Computed values

## Pt9In2Ga (P4/mmm)
DFT (r2SCAN) results
plasma frequency: 4.13 eV
Fermi velocity v_F (rms): 3.77 ×10⁵ m/s
product of electrical resistivity ρ and carrier mean free path λ: 11.9 ×10⁻¹⁶ Ω m²
plasma frequency along the direction where it is lowest: 3.44 eV
ħω_p (max): 4.43 eV
ρλ product along the best axis: 10.4 ×10⁻¹⁶ Ω m²

## La2Cu3Ga4Al (P-4m2)
DFT (r2SCAN) results
plasma frequency: 4.71 eV
Fermi velocity v_F (rms): 6.31 ×10⁵ m/s
product of electrical resistivity ρ and carrier mean free path λ: 15.0 ×10⁻¹⁶ Ω m²
plasma frequency along the direction where it is lowest: 3.72 eV
ħω_p (max): 5.13 eV
ρλ product along the best axis: 12.5 ×10⁻¹⁶ Ω m²

## Y6SbSe5 (C2/m)
r²SCAN+rVV10 results
electron occupation of the 4d subshell per yttrium atom: 2.2
electron occupation of the 5s subshell per antimony atom: 1.5
barycentre of the filled part of the Sb 5s band referenced to the Fermi energy: -10.26 eV
electron occupation of the 5p subshell per antimony atom: 3.9
barycentre of the filled part of the Sb 5p band referenced to the Fermi energy: -3.13 eV
electron occupation of the 4p subshell per selenium atom: 4.6

## BaSrMg2F8 (I-4)
DFT (r2SCAN) results
in-plane (ab) electron effective mass: 0.53 m₀
electron effective mass m_e* along the c direction: 0.55 m₀

## Mg8ZnGa2 (Immm)
DFT (r2SCAN) results
average Bader volume per Mg atom: 8.7 Å^3
average Bader volume per Zn atom: 52.5 Å^3
average Bader volume per Ga atom: 49.5 Å^3

## MgNiBi (P4/nmm)
DFT (r2SCAN) results
electron occupation of the 3d subshell per nickel atom: 9.1
barycentre of the filled part of the Ni 3d band referenced to the Fermi energy: -1.65 eV
electron occupation of the 6s subshell per bismuth atom: 1.8
barycentre of the filled part of the Bi 6s band referenced to the Fermi energy: -11.51 eV
electron occupation of the 6p subshell per bismuth atom: 4.2
barycentre of the filled part of the Bi 6p band referenced to the Fermi energy: -3.36 eV

## TiFe14Al (Cmmm)
DFT (r2SCAN) results
plasma frequency: 4.24 eV
Fermi velocity v_F (rms): 4.03 ×10⁵ m/s
product of electrical resistivity ρ and carrier mean free path λ: 12.8 ×10⁻¹⁶ Ω m²
plasma frequency along the direction where it is lowest: 4.06 eV
ħω_p (max): 4.45 eV
ρλ product along the best axis: 11.2 ×10⁻¹⁶ Ω m²

## hexagonal YGaO3 (P63cm)
r²SCAN shifted to the HSE06 gap results
static refractive index n(0): 1.91
high-frequency dielectric constant: 3.64
real refractive index (589 nm): 1.94
long-wavelength refractive-index anisotropy: 0.007
589 nm birefringence: 0.007
Abbe number: 43

## Sn3P4 (R-3m)
r²SCAN+rVV10 results
interband ε_2 at 0.5 eV: 17
interband ε_2 at 0.75 eV: 18
interband ε_2 at 1 eV: 18
interband ε_2 at 1.25 eV: 16
interband ε_2 at 1.5 eV: 14
interband ε_2 at 2 eV: 17

## Li3Cu2Ge2 (R-3m)
DFT (r2SCAN) results
product of resistivity and electron mean free path along the least favourable axis: 15.3 ×10⁻¹⁶ Ω m²

## ErTiSi (P4/nmm)
DFT (r2SCAN) results
mean atomic volume: 20.1 Å³ per atom

## Hf2MoCo (Fm-3m)
DFT (r2SCAN) results
theoretical E_gap: 0.00 eV